## orthorhombic RhSbS3 [No. 62], vacant sulfur site (Va(S)), 4c (0.17, 0.25, 0.49)
DD-RSH-CAM results
(+2/0) level relative to the valence band maximum: 0.38 eV
(+2/0) level's depth below the conduction band minimum: 0.79 eV
(0/-2) level relative to the valence band maximum: 0.66 eV
(0/-2) level's depth below the conduction band minimum: 0.52 eV

## tetragonal CuLiO [No. 139], native lithium interstitial (Li(i))
HSE06 hybrid DFT results
remark: further charges may be stable
(+1/0) level relative to the valence band maximum: 1.07 eV
(+1/0) level's depth below the conduction band minimum: 1.23 eV

## orthorhombic BiMgSr2Sb [No. 36], vacant bismuth site (Va(Bi))
DD-RSH-CAM results
(+2/+1) level relative to the valence band maximum: 0.15 eV
(+2/+1) level's depth below the conduction band minimum: 1.10 eV
(+1/0) level relative to the valence band maximum: 1.10 eV
(+1/0) level's depth below the conduction band minimum: 0.15 eV

## InVO4 [Cmcm], O vacancy, site 8f at 0 0.25 0.05
r2SCAN with HSE06 band edges results
(+2/+1) level relative to the valence band maximum: 2.59 eV
(+2/+1) level's depth below the conduction band minimum: 2.12 eV

## orthorhombic GaBaF5 [No. 19], praseodymium substituting for barium (Pr(Ba))
r2SCAN with HSE06 band edges results
remark: 4f levels left out
(+1/-1) level relative to the valence band maximum: 7.23 eV
(+1/-1) level's depth below the conduction band minimum: 1.31 eV

## spinel tin nitride [No. 227], silicon substituting for nitrogen (Si(N))
r2SCAN with HSE06 band edges results
remark: further charges may be stable
(+1/0) level relative to the valence band maximum: 1.63 eV

## triclinic sodium dipotassium citrate [No. 2], fluorine substituting for oxygen (F(O)), Wyck. 2i, x/a = 0.41, y/b = 0.09, z/c = 0.2
r2SCAN+rVV10 with HSE06 band edges results
remark: further charges may be stable
(+1/-1) level relative to the valence band maximum: 2.75 eV
(+1/-1) level's depth below the conduction band minimum: 3.49 eV

## monoclinic Al2Ge2O7 [No. 15], antimony substituting for germanium (Sb(Ge))
DD-RSH-CAM results
remark: further charges may be stable
(+1/-1) level relative to the valence band maximum: 5.59 eV
(+1/-1) level's depth below the conduction band minimum: 2.35 eV

## beta-Ga2O3 [C2/m], Zr on Ga's site next to a vacancy of O
HSE06 hybrid DFT results
(+1/0) level relative to the valence band maximum: 4.09 eV
(+1/0) level's depth below the conduction band minimum: 0.11 eV

## monoclinic vanadium pentoxide [No. 12], fluorine substituting for oxygen (F(O)), Wyck. 4i, x/a = 0.15, y/b = 0, z/c = 0.48
DD-RSH-CAM results
remark: further charges may be stable
(+1/0) level relative to the valence band maximum: 2.31 eV
(+1/0) level's depth below the conduction band minimum: 2.00 eV

## monoclinic titanium trisulfide [No. 11], arsenic substituting for sulfur (As(S)), Wyckoff 2e, x = 0.03, y = 0.25, z = 0.82
DD-RSH-CAM results
(0/-1) level relative to the valence band maximum: 0.64 eV
(0/-1) level's depth below the conduction band minimum: 0.53 eV

## monoclinic Na2Ge3P3 [No. 12], oxygen substituting for phosphorus (O(P)), Wyck. 4i, x/a = 0.25, y/b = 0, z/c = 0.8
HSE06 hybrid DFT results
(+1/-1) level relative to the valence band maximum: 1.15 eV
(+1/-1) level's depth below the conduction band minimum: 0.57 eV

## glassy zirconium-oxygen (33.3 at.% Zr and 66.7 at.% O), cobalt substituting for zirconium (Co(Zr)), site-averaged
r2SCAN meta-GGA results
remark: the same calculation in HSE06 failed its lab check; a learned potential made the glass
(-1/-2) level relative to the valence band maximum: 1.88 eV
(-2/-3) level relative to the valence band maximum: 3.83 eV

## orthorhombic FeAs4 [No. 20], hydrogen interstitial (H(i))
HSE06 hybrid DFT results
(+1/-1) level relative to the valence band maximum: 1.36 eV
(+1/-1) level's depth below the conduction band minimum: 0.14 eV

## K2Ge(IO3)6 [R-3], interstitial O
r2SCAN with HSE06 band edges results
(+3/+2) level relative to the valence band maximum: 0.55 eV
(+2/+1) level relative to the valence band maximum: 1.15 eV

## silicon-I, substitutional platinum (Pt(Si))
DD-RSH-CAM results
(+1/0) level relative to the valence band maximum: 0.45 eV
(+1/0) level's depth below the conduction band minimum: 0.63 eV
(0/-1) level relative to the valence band maximum: 0.97 eV
(0/-1) level's depth below the conduction band minimum: 0.11 eV
expt.: Si (Fd-3m): defect level above the valence band = 0.31 eV (for Pt, donor 0/+, substitutional), defect level below the conduction band = 0.85 eV (for Pt, donor level, substitutional), defect level above the valence band = 0.42 eV (for Pt, acceptor), defect level below the conduction band = 0.23 eV (for Pt, acceptor, -/0, substitutional)